| Formula | Symmetry | Method | Mean Bader basin volume (C) [Å³] | Mean Bader basin volume (F) [Å³] |
|---|---|---|---|---|
| C8F8 | I41/a | r2SCAN+rVV10 | 7.5 | 15.1 |